{"formula": "diamond cubic Si", "sg": "Fd-3m", "case": "N on Si's site next to a vacancy of Si, charge 0, spin 1/2, about Cs symmetry, nucleus: Si with 4 Si at 2.34 to 2.38 Å, 5.9 Å from the atom with the most spin, mean of 2 alike", "xc": "PBEsol on HSE06 geometries", "integrated spin magnetization in the atom's Voronoi volume [electrons]": 0.027}